DFT results

compound & symmetry & method & remark & result \\
\hline
Zr5Co4 & C2/m, monoclinic & r²SCAN & - & stiffness coefficient c11 139 GPa; stiffness coefficient c12 114 GPa; stiffness coefficient c13 120 GPa; stiffness coefficient c22 151 GPa; stiffness coefficient c23 125 GPa; stiffness coefficient c33 163 GPa \\
Ca3Rh2Si4 & C2/m, monoclinic & r²SCAN & - & stiffness coefficient c46 -0.2 GPa \\
TbTeI & Pmmn & HSE & 4f levels left out & calculated energy gap 2.00 eV \\
Lu2FeGa8 & P4/mmm, tetragonal & r²SCAN & - & mean atomic volume 17.2 Å³/atom \\
Ni2CuAl & Cmmm, orthorhombic & r²SCAN & - & partial DOS of Ni 3d states at E_F per eV and Ni atom 0.40; partial DOS of Cu 3d states at E_F per eV and Cu atom 0.17; partial DOS of Al 3p states at E_F per eV and Al atom 0.26 \\
Sc3Zr3CuTe2 & P-62m, hexagonal & r²SCAN & - & Fermi-level DOS including spin-orbit effects 0.92 per eV per atom \\
Sr2Co(BO3)2 & C2/m, monoclinic & r²SCAN+U & - & G 49.2 GPa; tensile modulus 129 GPa; ν 0.31; ρ 4.65 g/cc; modulus of hydrostatic compression 106 GPa; universal anisotropy 1.5 \\
Rh2TiAl & I4/mmm, tetragonal & r²SCAN & - & d_NN(Rh–Al) 2.64 angstrom; d_NN(Rh–Ti) 2.64 angstrom \\
Sc2Zn7 & Cmcm, orthorhombic & r²SCAN & - & color coordinate L* 83; CIELAB a* (+ red, − green) -1; b* value 1; C* value in CIELAB color space 2 \\
HfSnCl6 & P-31c, trigonal & HSE & - & calculated energy gap 4.17 eV \\
Sr3IrGa & Pmmn, orthorhombic & r²SCAN & - & Ir 5d electron count per atom (filled states) 8.7; iridium 5d band centre (filled states only, Fermi level at zero) -2.00 eV; Ga 4s electron count per atom (filled states) 1.6; gallium 4s band centre (filled states only, Fermi level at zero) -6.11 eV; Ga 4p electron count per atom (filled states) 2.9; gallium 4p band centre (filled states only, Fermi level at zero) -1.66 eV \\
FeRh4Zn2Ga & P4/mmm & r²SCAN & - & d_NN(Rh–Ga) 2.58 angstrom; d_NN(Rh–Zn) 2.58 angstrom; d_NN(Fe–Rh) 2.59 angstrom \\
Ca2CrRuO6 & C2/m, monoclinic & r²SCAN+U & - & EFG tensor eigenvalue V_zz for Ca -2.50 ×10²¹ V/m²; Ca-site field-gradient asymmetry parameter 0.45; Ca quadrupolar coupling constant C_Q (absolute value) 2.46 MHz; highest Ca NQR frequency 0.517 MHz; EFG tensor eigenvalue V_zz for Cr 0.30 ×10²¹ V/m²; Cr-site field-gradient asymmetry parameter 0.89 \\
Ba4YNb3O12 & Im-3m, cubic & r²SCAN & - & volume-normalised absorption cross-section of a small spherical particle in water over 400–700 nm 1.2 μm²/μm³; volume-normalised absorption cross-section of a small spherical particle in water over 700–1350 nm 17 μm²/μm³ \\
CsLi2ICl2 & P2_1/m, monoclinic & r²SCAN+rVV10 & - & mean atomic volume 30.0 Å³/atom \\
Ta2Te2Se & C2/m, monoclinic & r²SCAN+rVV10 & - & imaginary dielectric function ε_2 (interband only) at 3 eV 9.7; imaginary dielectric function ε_2 (interband only) at 5 eV 11 \\
Rb2MnSnO4 & I-4 & HSE & - & maximum absolute site-projected moment within Mn spheres 4.05 μB \\
Ca2Ir2Sn & C2/c, monoclinic & r²SCAN & - & imaginary dielectric function ε_2 (interband only) at 3 eV 15; imaginary dielectric function ε_2 (interband only) at 5 eV 5.9 \\
SrTm2S4 & Pnma, orthorhombic & r²SCAN & - & stiffness coefficient c44 45.1 GPa; stiffness coefficient c55 30.2 GPa; stiffness coefficient c66 34.5 GPa \\
Fe2Ni6Ge & C2/m & r²SCAN & - & partial DOS of Fe 3d states at E_F per eV and Fe atom 0.59; partial DOS of Ni 3d states at E_F per eV and Ni atom 0.72; partial DOS of Ge 4s states at E_F per eV and Ge atom 0.061; partial DOS of Ge 4p states at E_F per eV and Ge atom 0.27 \\
Tl3SbS3 & R3m, rhombohedral & r²SCAN+rVV10 & - & stiffness coefficient c11 41.2 GPa; stiffness coefficient c12 13.8 GPa; stiffness coefficient c13 18.8 GPa; stiffness coefficient c33 36.0 GPa; stiffness coefficient c44 9.9 GPa; stiffness coefficient c14 -0.4 GPa \\
C16H12BrMnN2O3S & P-1, triclinic & r²SCAN+rVV10 shifted to the HSE06 gap & - & refractive index for 589 nm light polarised at an angle of 41° to the a-axis 1.86; real part of the refractive index at 589 nm with the electric field 27° off the b axis 1.98; refractive index n for 589 nm light polarised at 40° to the c axis 2.19 \\
MgZnNiF6 & P-31c, trigonal & r²SCAN+U & - & G 49.3 GPa; tensile modulus 129 GPa; ν 0.31; ρ 4.43 g/cc; modulus of hydrostatic compression 110 GPa; universal anisotropy 0.40 \\
CoTh6Cl15 & Im-3m, cubic & r²SCAN+rVV10 & - & average volume of cobalt atoms by Bader partitioning 25.5 Å3; average volume of thorium atoms by Bader partitioning 22.2 Å3; average volume of chlorine atoms by Bader partitioning 34.3 Å3 \\